Calculated properties

HSE12 predicts that a (1 0 1)-oriented surface of tetragonal FePt5Zn4 (P4/mmm, No. 123) (11.1 Å film) (remark: doubtful: it includes the strain energy of another functional's geometry) has a surface energy γ of 1.86 J/m2. PET-MAD-S 1.6 (machine-learned potential) gives a (0001)-oriented surface of rhombohedral ScIr2Ga4 (R-3m, No. 166) (13.8 Å film) a surface energy γ of 1.51 J/m2. SevenNet-l3i5 (machine-learned potential) gives a (1 0 0)-oriented surface of monoclinic V5Pd (C2/m, No. 12) (4.4 Å film) a surface energy γ of 2.92 J/m2. PBEsol+U gives a (1 0 0)-oriented surface of orthorhombic Cu2SnS3 (Cmc21, No. 36) (17.0 Å film) (remark: doubtful: it includes the strain energy of another functional's geometry) a surface energy γ of 0.29 J/m2. HSE06 gives a (0 1 0)-oriented surface of monoclinic Zr2Ta3Si4 (P21/c, No. 14) (6.8 Å film) (remark: doubtful: it includes the strain energy of another functional's geometry) a surface energy γ of 2.76 J/m2. PBEsol gives a (11-20)-oriented surface of rhombohedral Cd3Zn2S2Te3 (R3m, No. 160) (8.5 Å film) a surface energy γ of 0.19 J/m2. r²SCAN gives a (11-20)-oriented surface of trigonal IrCo3Ni2 (P3m1, No. 156) (6.4 Å film) (remark: doubtful: it includes the strain energy of another functional's geometry) a surface energy γ of 2.43 J/m2. PBEsol gives the (010) surface of TaNiP (Pnma) (7.1 Å film) a surface energy γ of 2.48 J/m2. EAM (force field) predicts that a (11-20)-oriented surface of hexagonal PdNi5 (P-6m2, No. 187) (5.1 Å film) has a surface energy γ of 1.85 J/m2. PBEsol gives a (10-10)-oriented surface of trigonal Mn2AlO6 (P-31m, No. 162) (8.1 Å film) a surface energy γ of 1.93 J/m2. GAM predicts that a (0 1 0)-oriented surface of monoclinic Sc2InN3 (C2/c, No. 15) (14.4 Å film) (remark: doubtful: it includes the strain energy of another functional's geometry) has a surface energy γ of 1.72 J/m2. HSE06 predicts that the (110) surface of MgRuGa (I4mm) (11.2 Å film) (remark: doubtful: it includes the strain energy of another functional's geometry) has a surface energy γ of 1.64 J/m2. PET-OMat-S (machine-learned potential) predicts that a (11-20)-oriented surface of hexagonal Sc2SbSe (P-6m2, No. 187) (5.9 Å film) has a surface energy γ of 0.93 J/m2. PET-MAD-S 1.6 (machine-learned potential) predicts that the (100) surface of K2CN2 (C2/m) (8.1 Å film) has a surface energy γ of 0.54 J/m2. PET-OMat-S+D3(BJ) (machine-learned potential) gives a (1 0 0)-oriented surface of triclinic NaPSe3 (P-1, No. 2) (11.8 Å film) a surface energy γ of 0.25 J/m2. r²SCAN predicts that a (0 1 0)-oriented surface of monoclinic Ge4S2SeTe (P21/m, No. 11) (3.9 Å film) (remark: doubtful: it includes the strain energy of another functional's geometry) has a surface energy γ of 0.09 J/m2. LDA gives a (0 1 0)-oriented surface of monoclinic MgCdSe2 (Cm, No. 8) (4.3 Å film) (remark: doubtful: it includes the strain energy of another functional's geometry) a surface energy γ of 0.48 J/m2. r²SCAN gives a (0 1 0)-oriented surface of orthorhombic Cu5P2 (Ibam, No. 72) (11.1 Å film) a surface energy γ of 0.91 J/m2. r²SCAN gives the (100) surface of W3Al8 (C2/m) (8.9 Å film) a surface energy γ of 2.49 J/m2. PBEsol gives a (1 0 0)-oriented surface of tetragonal AgCd2GaO4 (I-42m, No. 121) (7.7 Å film) a surface energy γ of 1.09 J/m2. EAM (force field) predicts that the (001) surface of TiW2 (I4/mmm) (9.5 Å film) has a surface energy γ of 3.38 J/m2. r²SCAN predicts that a (0 0 1)-oriented surface of orthorhombic NbRuP (Pnma, No. 62) (3.6 Å film) has a surface energy γ of 2.49 J/m2. PBEsol gives a (11-20)-oriented surface of hexagonal KVSe2 (P63/mmc, No. 194) (6.9 Å film) (remark: doubtful: the cells may differ in a second way, such as a distortion that only some of them made, so their differences needn't come from the stated change) a surface energy γ of 0.48 J/m2. PBEsol gives a (1 1 0)-oriented surface of tetragonal TaCoAl2 (P4/mmm, No. 123) (6.0 Å film) a surface energy γ of 2.44 J/m2.